Simulation summary

HfO2 (amorphous, 6.7 surface F per nm²), surface Hf atom (bonded to 6 O, and to O of the adsorbate; 3.9 Å below the adsorbate-free surface's top heavy atom) beside intact adsorbed HCOOH, 0.84 nm⁻² coverage
functional: PBEsol ΔSCF on r2SCAN+rVV10 geometries
remark: its lab check passed, but had no case like this; one small patch, and a learned potential made the glass; the surface is metastable, as it has a lower form; at best metastable, as a reacted form is lower; a bond of the surface opens; less sure for a transition metal in a compound
Hf 4f7/2 binding energy shift relative to the substrate peak: 0.53 eV